Computed values

At the PBE0-D3(BJ) on r²SCAN+rVV10 geometries level, the reaction Hf-O + H2O → Hf-OH + H-O of one molecule with one Hf-O bond in glassy HfAl₂O₅ (at one 2.23 Å bond picked as typical, with the attacked Hf bonded to 5 O, and the leaving O to 1 Al and 2 Hf at angles of 100° and 140° to the bond) (remark: a learned potential made the glass; the molecule falls apart with no barrier) shows a calculated gap of the cell at Γ (in the product) of 6.38 eV.

At the r²SCAN+rVV10 level, the reaction Si-CH3 + HCl → Si-Cl + CH4 of one molecule with one Si-CH3 bond in a-SiC:H (42 at.% H, Si₄₀C₄₄H₆₀) (at one 1.89 Å bond picked for a low product, with the attacked Si bonded to 4 C, and the leaving C to 3 H and 1 Si at angles of 104°, 109° and 122° to the bond) (remark: the glass is a bond-switching model; the highest of 2 saddles) shows a calculated gap of the cell at Γ (at the transition state) of 2.93 eV.

According to PBE0-D3(BJ) on r²SCAN+rVV10 geometries, the reaction Si-N + HF → Si-F + H-N of one molecule with one Si-N bond in amorphous SiOCN network in which 11% of the atoms are hydrogen (simulation cell Si₄₀O₄₀N₁₈C₁₀H₁₄) (at one 1.72 Å bond picked as typical, with the attacked Si bonded to 2 O and 2 N, and the leaving N to 3 Si at angles of 118° and 118° to the bond) (remark: the glass is a bond-switching model; the attacked bond doesn't fully break) has a calculated gap of the cell at Γ (in the product) of 6.08 eV.

At the PBE0-D3(BJ) on r²SCAN+rVV10 geometries level, the reaction Si-O + H2O → Si-OH + H-O of one molecule with one Si-O bond in organosilicate glass (SiCOH) with one methyl group to each Si (modelled as Si22C22O33H66) (at one 1.62 Å bond picked as typical, with the attacked Si bonded to 3 O and 1 C, and the leaving O to 2 Si at an angle of 168° to the bond) (remark: the glass is a bond-switching model) shows a calculated gap of the cell at Γ (before the molecule comes) of 7.65 eV, a calculated gap of the cell at Γ (with the molecule beside it, before it reacts) of 7.65 eV, a calculated gap of the cell at Γ (at the transition state) of 7.40 eV and a calculated gap of the cell at Γ (in the product) of 7.68 eV.

At the PBE0-D3(BJ) on r²SCAN+rVV10 geometries level, the reaction Si-O + HCl → Si-Cl + H-O of one molecule with one Si-O bond in OH-containing amorphous SiO₂ (OH/Si molar ratio 1/6, cell composition Si₃₆O₇₅H₆) (at one 1.64 Å bond picked for a low transition state, with the attacked Si bonded to 4 O, and the leaving O to 2 Si at an angle of 125° to the bond) (remark: the glass is a bond-switching model; the highest of 2 saddles; a higher saddle may lie on the way) shows a calculated gap of the cell at Γ (at the transition state) of 7.02 eV.

At the PBE0-D3(BJ) on r²SCAN+rVV10 geometries level, the reaction Si-CH3 + HF → Si-F + CH4 of one molecule with one Si-CH3 bond in porous OSG (SiCOH) with CH3/Si = 2/3 (Si₂₇C₁₈O₄₅H₅₄ cell) (at one 1.83 Å bond picked as typical, with the attacked Si bonded to 3 O and 1 C, and the leaving C to 3 H and 1 Si at angles of 110°, 110° and 112° to the bond) (remark: the glass is a bond-switching model) shows a calculated gap of the cell at Γ (before the molecule comes) of 7.82 eV, a calculated gap of the cell at Γ (with the molecule beside it, before it reacts) of 7.87 eV, a calculated gap of the cell at Γ (at the transition state) of 7.78 eV and a calculated gap of the cell at Γ (in the product) of 7.87 eV.

At the PBE0-D3(BJ) on r²SCAN+rVV10 geometries level, the reaction Si-N + H2 → Si-H + H-N of one molecule with one Si-N bond in amorphous Si₅₂N₅₆H₁₆ (a model of Si-rich SiN:H at 13 at.% H concentration) (at one 1.71 Å bond picked as typical, with the attacked Si bonded to 4 N, and the leaving N to 3 Si at angles of 105° and 117° to the bond) (remark: the glass is a bond-switching model) shows a calculated gap of the cell at Γ (before the molecule comes) of 3.99 eV and a calculated gap of the cell at Γ (with the molecule beside it, before it reacts) of 4.00 eV.

According to PBE0-D3(BJ) on r²SCAN+rVV10 geometries, the reaction Mg-O + HF → Mg-F + H-O of one molecule with one Mg-O bond in amorphous MgSiO3 (at one 2.03 Å bond picked for a low transition state, with the attacked Mg bonded to 5 O, and the leaving O to 1 Si and 2 Mg at angles of 132° and 134° to the bond) (remark: a learned potential made the glass) has a calculated gap of the cell at Γ (before the molecule comes) of 6.43 eV.

According to PBE0-D3(BJ) on r²SCAN+rVV10 geometries, the reaction B-N + H2O → B-OH + H-N of one molecule with one B-N bond in amorphous SiBCN with 8% H (modelled as Si28B24N54C8H10) (at one 1.44 Å bond picked for a low product, with the attacked B bonded to 2 N and 1 C, and the leaving N to 1 H and 2 B at angles of 104° and 114° to the bond) (remark: the glass is a bond-switching model; this glass's gap and easiest reactions may be those of defects) has a calculated gap of the cell at Γ (before the molecule comes) of 4.09 eV, a calculated gap of the cell at Γ (with the molecule beside it, before it reacts) of 4.10 eV, a calculated gap of the cell at Γ (at the transition state) of 4.17 eV and a calculated gap of the cell at Γ (in the product) of 4.48 eV.

According to r²SCAN+rVV10, the reaction Hf-N + NH3 → Hf-NH2 + H-N of one molecule with one Hf-N bond in glassy Hf₂Si₂O₅N₂ (at one 2.06 Å bond picked for a low transition state, with the attacked Hf bonded to 3 O and 2 N, and the leaving N to 4 Hf at angles of 94°, 103° and 136° to the bond) (remark: a learned potential made the glass) has a calculated gap of the cell at Γ (before the molecule comes) of 3.14 eV and a calculated gap of the cell at Γ (with the molecule beside it, before it reacts) of 3.26 eV.

According to r²SCAN+rVV10, the reaction Si-O + HCl → Si-Cl + H-O of one molecule with one Si-O bond in phosphosilicate glass with one P to eight Si (modelled as Si32P4O74) (at one 1.62 Å bond picked as typical, with the attacked Si bonded to 4 O, and the leaving O to 2 Si at an angle of 141° to the bond) (remark: the glass is a bond-switching model; the highest of 2 saddles) has a calculated gap of the cell at Γ (at the transition state) of 4.02 eV.

According to r²SCAN+rVV10, the reaction Al-O + NH3 → Al-NH2 + H-O of one molecule with one Al-O bond in amorphous Zr2Al2O7 (at one 1.83 Å bond picked for a low transition state, with the attacked Al bonded to 5 O, and the leaving O to 2 Al and 1 Zr at angles of 111° and 127° to the bond) (remark: a learned potential made the glass) has a calculated gap of the cell at Γ (before the molecule comes) of 3.92 eV and a calculated gap of the cell at Γ (with the molecule beside it, before it reacts) of 3.94 eV.

According to PBE0-D3(BJ) on r²SCAN+rVV10 geometries, the reaction Ge-O + HF → Ge-F + H-O of one molecule with one Ge-O bond in glassy GeO₂ (at one 1.76 Å bond picked for a low transition state, with the attacked Ge bonded to 4 O, and the leaving O to 2 Ge at an angle of 110° to the bond) (remark: a learned potential made the glass) has a calculated gap of the cell at Γ (before the molecule comes) of 5.89 eV and a calculated gap of the cell at Γ (with the molecule beside it, before it reacts) of 5.79 eV.

According to r²SCAN+rVV10, the reaction Si-O + H2O → Si-OH + H-O of one molecule with one Si-O bond in glassy Y₂Si₂O₇ (at one 1.57 Å bond picked for a low transition state, with the attacked Si bonded to 4 O, and the leaving O to 1 Si and 1 Y at an angle of 139° to the bond) (remark: a learned potential made the glass; the highest of 2 saddles; the attacked bond doesn't fully break; a higher saddle may lie on the way) has a calculated gap of the cell at Γ (at the transition state) of 4.75 eV.

At the PBE0-D3(BJ) on r²SCAN+rVV10 geometries level, the reaction B-N + NH3 → B-NH2 + H-N of one molecule with one B-N bond in sp²-bonded a-BN (at one 1.5 Å bond picked as typical, with the attacked B bonded to 3 N, and the leaving N to 3 B at angles of 114° and 115° to the bond) (remark: the glass is a bond-switching model; the highest of 2 saddles) shows a calculated gap of the cell at Γ (at the transition state) of 4.18 eV.

At the PBE0-D3(BJ) on r²SCAN+rVV10 geometries level, the reaction Si-O + H2O → Si-OH + H-O of one molecule with one Si-O bond in glassy Al₂SiO₅ (at one 1.6 Å bond picked as typical, with the attacked Si bonded to 4 O, and the leaving O to 2 Si at an angle of 137° to the bond) (remark: a learned potential made the glass; the attacked bond doesn't fully break; a higher saddle may lie on the way) shows a calculated gap of the cell at Γ (at the transition state) of 6.32 eV.

According to r²SCAN+rVV10, the reaction Si-O + HBr → Si-Br + H-O of one molecule with one Si-O bond in bridged organosilica glass (SiCOH) with 25% CH₂ and 75% O bridges (simulated as Si₃₂C₁₆O₄₈H₃₂) (at one 1.62 Å bond picked as typical, with the attacked Si bonded to 4 O, and the leaving O to 2 Si at an angle of 144° to the bond) (remark: the glass is a bond-switching model) has a calculated gap of the cell at Γ (before the molecule comes) of 5.35 eV and a calculated gap of the cell at Γ (with the molecule beside it, before it reacts) of 5.26 eV.

According to PBE0-D3(BJ) on r²SCAN+rVV10 geometries, the reaction Si-O + HF → Si-F + H-O of one molecule with one Si-O bond in SiOₓ (amorphous, x = 1.75, cell formula Si₄₀O₇₀) (at one 1.62 Å bond picked as typical, with the attacked Si bonded to 4 O, and the leaving O to 2 Si at an angle of 135° to the bond) (remark: the glass is a bond-switching model) has a calculated gap of the cell at Γ (before the molecule comes) of 6.75 eV and a calculated gap of the cell at Γ (with the molecule beside it, before it reacts) of 6.75 eV.

At the PBE0-D3(BJ) on r²SCAN+rVV10 geometries level, the reaction Al-O + H2O → Al-OH + H-O of one molecule with one Al-O bond in glassy MgAl₂O₄ (at one 1.91 Å bond picked as typical, with the attacked Al bonded to 6 O, and the leaving O to 3 Al and 1 Mg at angles of 91°, 95° and 166° to the bond) (remark: a learned potential made the glass) shows a calculated gap of the cell at Γ (before the molecule comes) of 6.05 eV, a calculated gap of the cell at Γ (with the molecule beside it, before it reacts) of 6.12 eV, a calculated gap of the cell at Γ (at the transition state) of 6.19 eV and a calculated gap of the cell at Γ (in the product) of 6.11 eV.

At the PBE0-D3(BJ) on r²SCAN+rVV10 geometries level, the reaction Si-C + NH3 → Si-NH2 + H-C of one molecule with one Si-C bond in amorphous silicon oxycarbide with 9% C and no H (modelled as Si42C10O64) (at one 1.94 Å bond picked for a low transition state, with the attacked Si bonded to 3 O and 1 C, and the leaving C to 4 Si at angles of 106°, 110° and 114° to the bond) (remark: the glass is a bond-switching model) shows a calculated gap of the cell at Γ (before the molecule comes) of 7.16 eV, a calculated gap of the cell at Γ (with the molecule beside it, before it reacts) of 7.25 eV, a calculated gap of the cell at Γ (at the transition state) of 5.71 eV and a calculated gap of the cell at Γ (in the product) of 6.98 eV.

According to PBE0-D3(BJ) on r²SCAN+rVV10 geometries, the reaction Hf-O + HCl → Hf-Cl + H-O of one molecule with one Hf-O bond in glassy HfSiO₄ (at one 2.16 Å bond picked as typical, with the attacked Hf bonded to 7 O, and the leaving O to 1 Si and 2 Hf at angles of 91° and 137° to the bond) (remark: a learned potential made the glass) has a calculated gap of the cell at Γ (before the molecule comes) of 6.71 eV and a calculated gap of the cell at Γ (with the molecule beside it, before it reacts) of 6.67 eV.

According to PBE0-D3(BJ) on r²SCAN+rVV10 geometries, the reaction Si-O + H2O → Si-OH + H-O of one molecule with one Si-O bond in amorphous ZrSiO4 (at one 1.58 Å bond picked as typical, with the attacked Si bonded to 4 O, and the leaving O to 1 Si and 1 Zr at an angle of 140° to the bond) (remark: a learned potential made the glass) has a calculated gap of the cell at Γ (before the molecule comes) of 6.17 eV and a calculated gap of the cell at Γ (with the molecule beside it, before it reacts) of 6.12 eV.

According to PBE0-D3(BJ) on r²SCAN+rVV10 geometries, the reaction Si-H + HF → Si-F + H2 of one molecule with one Si-H bond in amorphous Si₄₆N₃₂C₂₆H₂₈ (SiCN:H, [H] = 21 at.%) (at one 1.47 Å bond picked for a low transition state, with the attacked Si bonded to 1 H, 2 N and 1 C, and the leaving H to 1 Si) (remark: the glass is a bond-switching model; this glass's gap and easiest reactions may be those of defects; the highest of 3 saddles; the H passes by way of another atom; a higher saddle may lie on the way) has a calculated gap of the cell at Γ (at the transition state) of 4.55 eV.

According to r²SCAN+rVV10, the reaction Ga-O + HF → Ga-F + H-O of one molecule with one Ga-O bond in glassy InGaZnO₄ (at one 1.89 Å bond picked for a low product, with the attacked Ga bonded to 5 O, and the leaving O to 2 Ga and 1 Zn at angles of 96° and 149° to the bond) (remark: a learned potential made the glass; the molecule falls apart with no barrier; the attacked bond doesn't fully break) has a calculated gap of the cell at Γ (in the product) of 1.38 eV.

At the r²SCAN+rVV10 level, the reaction Si-O + HF → Si-F + H-O of one molecule with one Si-O bond in glassy Si₂N₂O (at one 1.61 Å bond picked as typical, with the attacked Si bonded to 3 O and 1 N, and the leaving O to 2 Si at an angle of 122° to the bond) (remark: a learned potential made the glass) shows a calculated gap of the cell at Γ (before the molecule comes) of 4.11 eV and a calculated gap of the cell at Γ (with the molecule beside it, before it reacts) of 4.17 eV.

At the r²SCAN+rVV10 level, the reaction Si-H + H2O → Si-OH + H2 of one molecule with one Si-H bond in hydrogenated amorphous silicon nitride (SiN:H) with 20% H (modelled as Si44N62H26) (at one 1.48 Å bond picked as typical, with the attacked Si bonded to H at 1.48, N at 1.73, N at 1.74 and N at 1.81 Å, and the leaving H to 1 Si) (remark: the glass is a bond-switching model) shows a calculated gap of the cell at Γ (before the molecule comes) of 4.42 eV, a calculated gap of the cell at Γ (with the molecule beside it, before it reacts) of 4.49 eV, a calculated gap of the cell at Γ (at the transition state) of 4.28 eV and a calculated gap of the cell at Γ (in the product) of 4.42 eV.

According to PBE0-D3(BJ) on r²SCAN+rVV10 geometries, the reaction Si-N + HF → Si-F + H-N of one molecule with one Si-N bond in hydrogenated amorphous silicon carbonitride (SiCN:H) with 39% H (modelled as Si36N22C28H54) (at one 1.73 Å bond picked as typical, with the attacked Si bonded to 1 H and 3 N, and the leaving N to 3 Si at angles of 100° and 131° to the bond) (remark: the glass is a bond-switching model) has a calculated gap of the cell at Γ (before the molecule comes) of 5.67 eV and a calculated gap of the cell at Γ (with the molecule beside it, before it reacts) of 5.69 eV.

According to PBE0-D3(BJ) on r²SCAN+rVV10 geometries, the reaction Si-Si + NH3 → Si-NH2 + H-Si of one molecule with one Si-Si bond in SiOₓ (amorphous, x = 1.5, cell formula Si₄₄O₆₆) (at one 2.36 Å bond picked for a low product, with the attacked Si bonded to 2 O and 2 Si, and the leaving Si to 2 O and 2 Si at angles of 97°, 115° and 117° to the bond) (remark: the glass is a bond-switching model) has a calculated gap of the cell at Γ (before the molecule comes) of 4.58 eV, a calculated gap of the cell at Γ (with the molecule beside it, before it reacts) of 4.11 eV, a calculated gap of the cell at Γ (at the transition state) of 3.69 eV and a calculated gap of the cell at Γ (in the product) of 5.08 eV.

At the PBE0-D3(BJ) on r²SCAN+rVV10 geometries level, the reaction Ti-O + HF → Ti-F + H-O of one molecule with one Ti-O bond in amorphous TiO2 (at one 2.17 Å bond picked as typical, with the attacked Ti bonded to 6 O, and the leaving O to 3 Ti at angles of 102° and 112° to the bond) (remark: a learned potential made the glass; the molecule splits at another bond first; the attacked bond doesn't fully break) shows a calculated gap of the cell at Γ (in the product) of 4.88 eV.

According to r²SCAN+rVV10, the reaction Ge-S + HF → Ge-F + H-S of one molecule with one Ge-S bond in glassy GeS₂ (at one 2.25 Å bond picked for a low transition state, with the attacked Ge bonded to 4 S, and the leaving S to 2 Ge at an angle of 104° to the bond) (remark: a learned potential made the glass; the highest of 2 saddles; a higher saddle may lie on the way) has a calculated gap of the cell at Γ (at the transition state) of 0.93 eV.

According to PBE0-D3(BJ) on r²SCAN+rVV10 geometries, the reaction Si-Si + H2O → Si-OH + H-Si of one molecule with one Si-Si bond in a-Si:H with C_H = 10 at.% (simulation cell: H₁₂Si₁₀₈) (at one 2.45 Å bond picked for a low transition state, with the attacked Si bonded to 1 H and 3 Si, and the leaving Si to 4 Si at angles of 109°, 119° and 122° to the bond) (remark: a learned potential made the glass) has a calculated gap of the cell at Γ (before the molecule comes) of 2.33 eV, a calculated gap of the cell at Γ (with the molecule beside it, before it reacts) of 2.31 eV, a calculated gap of the cell at Γ (at the transition state) of 2.09 eV and a calculated gap of the cell at Γ (in the product) of 2.33 eV.

At the r²SCAN+rVV10 level, the reaction Al-N + HCl → Al-Cl + H-N of one molecule with one Al-N bond in amorphous AlN (at one 1.86 Å bond picked for a low transition state and for a low product, with the attacked Al bonded to 4 N, and the leaving N to 4 Al at angles of 86°, 107° and 162° to the bond) (remark: a learned potential made the glass; the molecule falls apart with no barrier; the attacked bond doesn't fully break) shows a calculated gap of the cell at Γ (in the product) of 2.81 eV.